{"compound": "elementary step HCOOH* + * → COOH* + H* on W(110)", "method": "rev-vdW-DF2", "C-H bond length in the transition state (breaking bond) [angstrom]": 1.41, "TS imaginary mode frequency with a frozen slab (absolute value) [cm⁻¹]": 506, "transition-state net Bader charge of the adsorbate [e]": -1.00, "ΔE_ZPE‡ for the forward reaction [eV]": -0.15}